Calculated properties

- Hf$_{2}$ZrTaCo$_{8}$ (R3m): r2SCAN slope of ln(magnetic moment) vs. ln(volume) 1.56, bulk modulus under hydrostatic loading 191 GPa
- Mg2Cu3In3 (P63/mcm): r2SCAN nearest-neighbour bond length d(Cu–In) 2.61 angstrom, nearest-neighbour bond length d(Mg–Cu) 2.81 angstrom
- VCoRhGa (F$\bar{4}$3m): r2SCAN density of electronic states at ε$_{F}$ 0.13 per eV per atom
- C$_{9}$H$_{5}$CrNO$_{4}$ (P2$_{1}$/c): r2SCAN+rVV10 Cr quadrupolar coupling magnitude 14.7 MHz, maximum chromium nuclear quadrupole resonance (NQR) frequency 7.93 MHz